Simulation summary

Compound, Symmetry, Method, Formation energy from the elements [eV per atom], observed
Sn3GeO8, Immm, r2SCAN meta-GGA, -1.82, -
Pb3Se2S, P-3m1, r2SCAN+rVV10, -0.67, -
brannerite-type ZnV2O6, C2/m, r2SCAN+U, -2.20, -
HoS2, P-1, r2SCAN meta-GGA, -2.00, -
Sc3HfN4, Cmmm, r2SCAN meta-GGA, -2.18, -
V3SbO10, Pc, r2SCAN+rVV10, -2.25, -
Ti(SeO3)2, Pa-3, r2SCAN+rVV10, -1.67, -
9R-BaRuO3, R-3m, r2SCAN meta-GGA, -2.04, -
Ca3Ta2Nb4O12, Pmm2, r2SCAN meta-GGA, -2.92, -
defect chalcopyrite ZnGa2S4, I-4, r2SCAN meta-GGA, -0.89, -
NaCu3O4, Pm-3n, r2SCAN meta-GGA, -0.93, -
HfTi2TaN4, P4/mmm, r2SCAN meta-GGA, -1.69, -
SmBiO3, R-3, HSE06 hybrid DFT, -2.29, -
MnCo3, Cmmm, r2SCAN meta-GGA, -0.12, -
MgMn4S5, I4/mmm, r2SCAN meta-GGA, -1.19, -
Ca2Pd2Ge, P4/mbm, r2SCAN meta-GGA, -0.62, -
BiIn7Sb2Te6, P1, HSE06 hybrid DFT, -0.35, -
Ra2U3O11, Cm, r2SCAN+U, -3.29, -
Nd2YIn3O9, P63cm, r2SCAN+rVV10, -2.84, -
Ti4O7, C2/m, r2SCAN meta-GGA, -3.26, Ti4O7 (β): formation enthalpy = -3404.5 kJ/mol (298 K)
CuSiF6, P-1, r2SCAN+U, -2.83, -
Gd3BiTi4O14, P21, r2SCAN+U, -3.32, -
BaPb2F6, Immm, r2SCAN+rVV10, -3.13, -
W2N3, P-62m, r2SCAN meta-GGA, -0.43, -